{"formula": "Y3AmGe3", "sg": "R3c", "xc": "r2SCAN", "ρ [g cm⁻³]": 6.88, "E_hull (compound itself excluded from the hull) [meV atom⁻¹]": 43, "atomisation energy per atom [eV per atom]": 4.64, "Fermi-level density of states [per eV per atom]": 0.65}
{"formula": "fcc Ir", "sg": "Fm-3m", "xc": "r2SCAN", "ρ [g cm⁻³]": 22.47, "E_hull (compound itself excluded from the hull) [meV atom⁻¹]": 0, "atomisation energy per atom [eV per atom]": 7.12, "Fermi-level density of states [per eV per atom]": 0.87, "lab value": "density = 22.4 g/cm³ (from specific gravity), cohesive energy = 160 kcal/mol, or 6.938 eV per atom (A1, heat of sublimation at 298 K)"}
{"formula": "UB6O12", "sg": "R-3", "xc": "r2SCAN", "ρ [g cm⁻³]": 2.85, "E_hull (compound itself excluded from the hull) [meV atom⁻¹]": 98, "atomisation energy per atom [eV per atom]": 6.64}
{"formula": "RbBO2", "sg": "R-3c", "xc": "r2SCAN", "ρ [g cm⁻³]": 3.30, "E_hull (compound itself excluded from the hull) [meV atom⁻¹]": -51, "atomisation energy per atom [eV per atom]": 5.60}